Simulation summary

compound	space group	case	theory	result
body-centered cubic W	-	(110) slab, 8.9 Å film	WC	D(E) averaged from about 0.2 eV below to about 0.2 eV above EF 0.716 states/eV per atom
Ni₃Al₄	C2/m, no. 12	(110) slab, 10.8 Å film	rev-vdW-DF2	D(E) averaged from about 0.2 eV below to about 0.2 eV above EF 0.533 states/eV per atom
CsCo₂As₂	I4/mmm, no. 139	Cu replacing Co, 1 in 10	DFT (r2SCAN)	D(E) averaged from about 0.4 eV below to about 0.4 eV above EF 0.596 states/eV per atom
Al4PSbAs2	I-4	-	DFT (PBEsol)	estimated Vickers hardness (empirical correlation) 5.658 GPa; longitudinal sound speed in the polycrystalline material 5.774 km s⁻¹; polycrystalline transverse sound velocity 3.229 km s⁻¹; θD from elastic constants 372.5 K